r2SCAN predicts that InPd4Sc2Y (space group R-3m) has an average DOS within approximately ±0.2 eV of the Fermi level of 0.522 states/eV per atom.
PBEsol gives TlPbRbBr6 (space group P312) a VRH shear modulus G of 3.21 GPa, a VRH-averaged elastic modulus E of 8.72 GPa, an elastic constant C11 of 20.86 GPa, an elastic constant C12 of 14.69 GPa and an elastic constant C13 of 7.79 GPa.
PBE0 predicts that PbSbO2I (space group Cmcm) has a bulk modulus B0 of 45 GPa.
HSEsol predicts that Ti2Ge (space group P4/nmm) has an average DOS within approximately ±0.2 eV of the Fermi level of 0.648 states/eV per atom.
PBEsol gives Ru2ZrBa3O9 (space group P63/mmc) an average DOS within approximately ±0.4 eV of the Fermi level of 0.475 states/eV per atom.
PBEsol gives AuPtCa2 (0 1 0) (space group P21/m) (4.4 Å film) a calculated band gap Eg of 0.0 eV.
HSE06 predicts that a neutral Rh vacancy (14-fold site) in La3Rh9B2Ge (space group P-3m1) (30-atom cell) has an average DOS within approximately ±0.4 eV of the Fermi level of 0.361 states/eV per atom.
HSE06+D3(BJ) gives Na incorporated on the Se sublattice (NaSe) (site 2 of 2) in ε-InSe (space group P-6m2) (1 in 16) (remark: doubtful: it includes the strain energy of another functional's geometry) a substitution energy of 1.8 eV.
MACE-MPA-0+D3(BJ) (machine-learned potential) predicts that a neutral P vacancy (next to 3 Ga and 1 In) in InGa5P3As3 (space group Pmm2) (24-atom cell, from the pure elements) has a defect formation enthalpy ΔHf of 2.5 eV.
LAK gives Pb2CdS3 (space group Immm) a harmonic mean of the directional hole effective masses of 0.351 m0.
LDA gives a neutral Sc-site vacancy (VSc) (site 3 of 3) in InSc3Y2N6 (space group Pmm2) (24-atom cell, from the pure elements) (remark: doubtful: it includes the strain energy of another functional's geometry) a defect formation enthalpy ΔHf of 9.2 eV.
optPBE-vdW predicts that AgTeSe4 (0 1 0) (space group P2/c) (7.9 Å film) (remark: doubtful: it includes the strain energy of another functional's geometry) has a surface energy of 0.4 J m-2.
PBEsol predicts that Mg3Se2Te (space group Cc) has a bulk modulus B0 of 43 GPa.
r2SCAN+SOC gives RhPt2Zn3 (space group P4/mmm) a formation energy of -0.5 eV/atom.
HSE03 gives Be2SrPAs (1 0 0) (space group I4mm) (7.4 Å film) (remark: doubtful: the cells may differ in a second way, such as a distortion that only some of them made, so their differences needn't come from the stated change) a VBM depth below vacuum of 4.7 eV.
r2SCAN predicts that the (11-20) surface of NbAuAl (space group P-6m2) (6.6 Å film) (remark: doubtful: the smearing may have much effect on the result) has an electron work function of 4.7 eV.
vdW-DF3-opt2 predicts that ScSeS (space group C2/m) (remark: doubtful: the gap is so narrow that the bands may be crossed or inverted) has a calculated band gap Eg of 0.1 eV.
WC predicts that Pb incorporated on the Ge sublattice (PbGe) in Heusler Co2FeGe (25% Pb) has an average DOS within approximately ±0.4 eV of the Fermi level of 1.105 states/eV per atom, a spin polarization near EF of -64.66 %, a total spin moment ms of the cell of 21.38 μ_B and a largest on-site spin moment of 2.809 μ_B.
r2SCAN predicts that the (010) surface of Mg2SiO4 (space group Fddd) (7.0 Å film) has a VBM depth below vacuum of 7.5 eV.
r2SCAN gives OsZrAs (space group P-62m) a unit cell dimension a of 6.573 Å, a cell length c of 3.978 Å, a calculated density of 11.93 g/cm³, a mean nearest-neighbour distance of 2.610 Å and a shortest interatomic distance of 2.533 Å.
PBEsol predicts that Ag8SiGe3S12 (space group P1) (remark: doubtful: the cell and its end members may not have kept one structure) has an enthalpy of mixing ΔH_mix from the P21/c end members Ag2SiS3 and Ag2GeS3 of 0.617 meV/atom.
LDA predicts that the (010) surface of Ba2HfOS3 (space group Immm) (12.4 Å film) has an electron affinity of 3.2 eV.
HSE06 predicts that Zn incorporated on the Al sublattice (ZnAl) (14-fold site) in Al8Cu4La (space group C2/m) (1 in 16) has an average DOS within approximately ±0.4 eV of the Fermi level of 0.209 states/eV per atom.
r2SCAN gives CoUAs2 (1 0 0) (space group P4/nmm) (7.8 Å film) a net spin moment of 0.5 μ_B/atom.